Calculations on cesium sodium aluminum hydride (Cs2NaAlH6) [Fm-3m] with r2SCAN meta-GGA yield an ε_s of 9.0.